First-principles data

Formula & System & Functional & Remark & Result \\
\hline
OH-terminated amorphous SiO2 (4.1 OH nm⁻²) & trimethylaluminium adsorbed on a full inhibitor layer of acetic acid (bound by AcOH + OH* → C2H3O2* + H2O; 3.4 per nm²), less one molecule per cell,, lateral cell area: 1.45 nm² & transition-state theory on ωB97M-V//r2SCAN+rVV10 & not checked against measurements; one patch of a glass that a learned potential made; the slab has a lower form; with estimated vibrations & molecular desorption activation energy from the local Arrhenius slope at 250 °C 1.08 eV; log10 of the rate constant for non-dissociative desorption in s⁻¹ at 150 °C 5.7; log10 of the rate constant for non-dissociative desorption in s⁻¹ at 250 °C 8.1; log10 of the rate constant for non-dissociative desorption in s⁻¹ at 350 °C 9.8 \\
NH2/NH-terminated amorphous Si3N4 (4.3 NH2/nm², 4.3 NH/nm²) & (1-ethyl-1,4-cyclohexadiene)(ethylbenzene)ruthenium adsorbed on a full inhibitor layer of acetic acid (bound by AcOH + NH2* → C2H3O2* + NH3; 4.3 per nm²), lateral cell area: 1.16 nm² & transition-state theory on r2SCAN+rVV10 & not checked against measurements; crowded by its periodic images; one patch of a glass that a learned potential made; the slab has a lower form; with estimated vibrations & molecular desorption activation energy from the local Arrhenius slope at 250 °C 0.85 eV; log10 of the desorption prefactor of the molecularly adsorbed species in s⁻¹ at 250 °C 19.1; log10 of the rate constant for non-dissociative desorption in s⁻¹ at 150 °C 8.9; log10 of the rate constant for non-dissociative desorption in s⁻¹ at 250 °C 10.9; log10 of the rate constant for non-dissociative desorption in s⁻¹ at 350 °C 12.2 \\
bare ruthenium(0001) & (cyclopentadienyl)tris(dimethylamido)hafnium adsorbed on a full inhibitor layer of benzenethiol (bound by PhSH → C6H5* + S* + ½ H2; 1.9 per nm²), lateral cell area: 1.57 nm² & transition-state theory on rev-vdW-DF2//r2SCAN+rVV10 & not checked against measurements; with estimated vibrations & molecular desorption activation energy from the local Arrhenius slope at 250 °C 0.69 eV; log10 of the rate constant for non-dissociative desorption in s⁻¹ at 150 °C 10.9; log10 of the rate constant for non-dissociative desorption in s⁻¹ at 250 °C 12.5 \\